First-principles data

amorphous SiO2 with 4.1 OH/nm², reaction [C5H9O2]* + Hf(NMe2)4 → NMe2* + [C5H9O2]Hf(NMe2)3 (Hf(NMe2)4 = tetrakis(dimethylamido)hafnium) at a full inhibitor layer of pivalic acid (bound by tBuCOOH + OH* → C5H9O2* + H2O; 2.8 per nm²), less one molecule per cell,, 10 Pa gas pressure, 1.45 nm² cell | transition-state theory on optB88-vdW//r²SCAN+rVV10 (remark: not checked against measurements; an unconfirmed saddle; one patch of a glass that a learned potential made; the slab has a lower form; with estimated vibrations) | common logarithm of the forward reaction rate coefficient (per second, from the adsorbed state) at 250 °C -3.7
amorphous Al2O3 with 7.2 OH/nm², reaction C4H12NSi* + H2 → C4H13NSi + H* at a full inhibitor layer of bis(dimethylamino)dimethylsilane (bound by SiMe2(NMe2)2 + H* → SiC4H12N* + C2H7N; 1.8 per nm²), 10 Pa gas pressure, 1.11 nm² cell | transition-state theory on ωB97M-V//r²SCAN+rVV10 (remark: r2SCAN+rVV10 missed its lab check on layers' densities and losses; one patch of a glass that a learned potential made; the slab has a lower form; with estimated vibrations) | common logarithm of the forward reaction rate coefficient (per second, from the adsorbed state) at 250 °C -12.4
amorphous Si3N4 with surface densities of 4.3 NH2 and 4.3 NH per nm², reaction N-H* + HfCpCl3 → N-Hf(C5H5)Cl2* + HCl (HfCpCl3 = trichloro(cyclopentadienyl)hafnium) at a full inhibitor layer of acetylacetone (enol) (bound by Hacac + NH2* → C5H7O2* + NH3; 3.4 per nm²), 10 Pa gas pressure, 1.16 nm² cell | transition-state theory on rev-vdW-DF2//r²SCAN+rVV10 (remark: not checked against measurements; from a constrained structure, not a true saddle; its edge-sharing tetrahedra may be unusually reactive; one patch of a glass that a learned potential made; the slab has a lower form; with estimated vibrations) | common logarithm of the forward reaction rate coefficient (per second, from the adsorbed state) at 250 °C -45.6
clean Cu(111), reaction Hf(NMe2)4 → Hf(NMe2)3* + NMe2* (Hf(NMe2)4 = tetrakis(dimethylamido)hafnium) at a full inhibitor layer of acetylacetone (enol) (bound by Hacac → C5H7O2* + ½ H2; 2.7 per nm²), less one molecule per cell,, 10 Pa gas pressure, 1.48 nm² cell | transition-state theory on optB88-vdW//r²SCAN+rVV10 (remark: not checked against measurements; the inhibitors move aside, over an unknown barrier; with estimated vibrations) | common logarithm of the forward reaction rate coefficient (per second, from the adsorbed state) at 250 °C 1.4
clean Ru(0001), reaction HfCp(NMe2)3 → Hf(C5H5)(NMe2)2* + NMe2* (HfCp(NMe2)3 = (cyclopentadienyl)tris(dimethylamido)hafnium) at a full inhibitor layer of (dimethylamino)trimethylsilane (bound by SiMe3(NMe2) → SiC5H14N* + ½ H2; 1.9 per nm²), 10 Pa gas pressure, 1.57 nm² cell | transition-state theory on optB88-vdW//r²SCAN+rVV10 (remark: not checked against measurements; from a constrained structure, not a true saddle; the inhibitors move aside, over an unknown barrier; with estimated vibrations) | common logarithm of the forward reaction rate coefficient (per second, from the adsorbed state) at 250 °C -8.8
Cu2O(100) with 5.6 bridging OH/nm² (model of native copper oxide), reaction AlMe2(OiPr) → AlMe(OiPr)* + Me* (AlMe2(OiPr) = isopropoxodimethylaluminium), 10 Pa gas pressure, 1.43 nm² cell | transition-state theory on rev-vdW-DF2//r²SCAN+rVV10 (remark: this method missed its lab check on sticking probabilities; includes a rearrangement of the surface; with estimated vibrations) | common logarithm of the forward reaction rate coefficient (per second, from the adsorbed state) at 250 °C 3.1
amorphous HfO2 with 6.7 OH per nm², reaction [C5H7O2]* + Ru(EtCp)2 → EtCp* + [C5H7O2]Ru(EtCp)* (Ru(EtCp)2 = bis(ethylcyclopentadienyl)ruthenium) at a full inhibitor layer of acetylacetone (enol) (bound by Hacac + OH* → C5H7O2* + H2O; 3.3 per nm²), 1.19 nm² cell, gas at 10 Pa | transition-state theory on HSE06-D3(BJ)//r²SCAN+rVV10 (remark: not checked against measurements; crowded by its periodic images; from a constrained structure, not a true saddle; one patch of a glass that a learned potential made; with estimated vibrations) | common logarithm of the forward reaction rate coefficient (per second, from the adsorbed state) at 250 °C -33.7
amorphous TiO2 with 4.1 OH per nm², reaction MoOCl4 → MoOCl3* + Cl*, 1.46 nm² cell, gas at 10 Pa | transition-state theory on optB88-vdW//r²SCAN+rVV10 (remark: r2SCAN+rVV10 missed its lab check on sticking probabilities; a lower path may exist; one patch of a glass that a learned potential made) | common logarithm of the forward reaction rate coefficient (per second, from the adsorbed state) at 250 °C 7.0